{"formula": "CsClF6", "sg": "R-3m, #166", "case": "(11-20) face, 11.4 Å thick film", "xc": "PBEsol", "surface energy σ [J/m²]": 0.09}
{"formula": "BaSrMgAs2", "sg": "Cmc21", "case": "(010) surface, 17.3 Å film", "xc": "PBEsol", "EA [eV]": 1.96}
{"formula": "Cu4TiTe4", "sg": "I-42m, #121", "xc": "EV93", "calculated width of the largest electronic gap close to EF [eV]": 1.035, "calculated HOMO-LUMO energy gap ΔEHL [eV]": 1.035}
{"formula": "AuAsTe", "sg": "Pca21", "case": "neutral Te vacancy, 24-atom cell", "xc": "HSE06+D3(BJ)", "calculated HOMO-LUMO energy gap ΔEHL [eV]": 0.157}
{"formula": "ordered Mg0.25Cd0.25Zn0.5O", "sg": "I-4, #82", "case": "Cu replacing Cd, on 1 of 5 sublattice sites", "xc": "PBEsol+U", "net spin magnetization integrated over the cell [Bohr magnetons]": 1, "largest local magnetic moment (spin contribution) [Bohr magnetons]": 0.782}
{"formula": "VCo3", "sg": "Pm-3m", "xc": "WC", "DOS within ~0.4 eV of EF [states/eV per atom]": 1.000}
{"formula": "ordered YGa2Sc0.5Al0.5N4", "sg": "Amm2, #38", "xc": "r2SCAN", "electron effective mass [m_e]": 0.24}
{"formula": "ordered YTa0.5Nb0.5Si", "sg": "P-4m2, #115", "case": "neutral Y vacancy, cell size N_atoms = 24", "xc": "HSE12", "DOS within ~0.4 eV of EF [states/eV per atom]": 0.400}
{"formula": "chlorargyrite (AgCl)", "case": "Co replacing Ag, on 1 of 16 sublattice sites", "xc": "HISS", "remark": "doubtful", "calculated width of the largest electronic gap close to EF [eV]": 1.523, "experiment": "undoped AgCl (Fm-3m): band gap = 3.2 eV (indirect)"}
{"formula": "InCrS3", "case": "neutral Cr-on-In antisite in a sheet, 20-atom cell", "xc": "r²SCAN+rVV10", "remark": "doubtful", "ionisation energy [eV]": 6.50}
{"formula": "Zr5Te4", "sg": "I4/m, #87", "case": "Co replacing Zr (12-fold site), on 1 of 15 sublattice sites", "xc": "r²SCAN+rVV10", "DOS within ~0.4 eV of EF [states/eV per atom]": 0.532, "spin polarization around the Fermi energy [%]": -0.56, "net spin magnetization integrated over the cell [Bohr magnetons]": 2.062, "largest local magnetic moment (spin contribution) [Bohr magnetons]": 2.002}
{"formula": "KLa2TaO6", "sg": "R3, #146", "case": "Ti replacing Ta, on 1 of 4 sublattice sites", "xc": "HSE06", "a-axis length [angstrom]": 6.070, "unit cell dimension c [angstrom]": 14.43, "mean dopant–neighbour distance over the 6 closest atoms [angstrom]": 1.982, "per-atom volume change ΔV/V0 [%]": -0.553}
{"formula": "chalcopyrite MgSiP2", "sg": "I-42d, #122", "case": "Sc replacing Mg, on 1 of 16 sublattice sites", "xc": "HSE06", "remark": "doubtful: the k-mesh, or the interpolation on it, may be too coarse", "calculated width of the largest electronic gap close to EF [eV]": 1.716, "largest local magnetic moment (spin contribution) [Bohr magnetons]": 0.035, "experiment": "undoped MgSiP2 (chalcopyrite, I-42d): band gap = 2.03 eV"}
{"formula": "TiRu3Al2", "sg": "P-3m1, #164", "xc": "PET-OMat-S (machine-learned potential)", "K0 [GPa]": 199}
{"formula": "Ag2O3", "sg": "Fdd2, #43", "case": "(110) face, 4.0 Å thick film", "xc": "LDA", "calculated E_gap [eV]": 0.00}
{"formula": "ScAg8", "sg": "I4/mmm, #139", "xc": "r²SCAN-L", "DOS within ~0.2 eV of EF [states/eV per atom]": 0.466}
{"formula": "Hf2VC3", "sg": "I4/mmm, #139", "xc": "PBEsol", "single-crystal elastic constant C33 [GPa]": 580.8, "single-crystal elastic constant C44 [GPa]": 171.8, "Poisson's ratio (Voigt–Reuss–Hill average)": 0.204, "aggregate compressional wave velocity VP [km s⁻¹]": 6.824, "aggregate shear-wave velocity VS [km s⁻¹]": 4.160, "elastic-constant Debye temperature TD [K]": 612.3}
{"formula": "Sr2Au3", "sg": "Cmcm, #63", "xc": "PBEsol", "calculated E_gap [eV]": 0.00}
{"formula": "FeCo2Pd2Pt", "sg": "Cm", "xc": "PBEsol", "ρ_calc [g/cm3]": 12.36, "mean nearest-neighbor separation [angstrom]": 2.498, "a-axis length [angstrom]": 25.66, "b [angstrom]": 2.666, "unit cell dimension c [angstrom]": 4.637, "angle β between the conventional lattice vectors a and c [degrees]": 99.82}
{"formula": "ZnTe", "sg": "P63mc, #186", "case": "(10-10) face, 3.7 Å thick film", "xc": "PET-OMat-S+D3(BJ) (machine-learned potential)", "surface energy σ [J/m²]": 0.40, "experiment": "ZnTe (F-43m): surface energy = 0.56 J/m² ((110) face, fracture energy, fracture experiments)"}
{"formula": "HfNiAl", "sg": "P-62m, #189", "case": "Fe replacing Ni (6-fold site), on 1 of 9 sublattice sites", "xc": "HSE06", "DOS within ~0.4 eV of EF [states/eV per atom]": 0.328}
{"formula": "CuCoGaO4", "sg": "Imma, #74", "case": "Ge replacing Co, on 1 of 4 sublattice sites", "xc": "WC", "remark": "not the ground state", "DOS within ~0.4 eV of EF [states/eV per atom]": 0.570, "spin polarization around the Fermi energy [%]": -4.31, "net spin magnetization integrated over the cell [Bohr magnetons]": 8.691, "largest local magnetic moment (spin contribution) [Bohr magnetons]": 2.637}
{"formula": "Ti3Pd5", "sg": "P4/mmm, #123", "case": "In replacing Ti (next to 9 Pd and 5 Ti), In doping level: 16.7%", "xc": "HISS", "DOS within ~0.4 eV of EF [states/eV per atom]": 0.419}
{"formula": "Ti2RuNiBi2", "sg": "I-42d, #122", "xc": "r2SCAN", "E_f [eV atom⁻¹]": -0.36}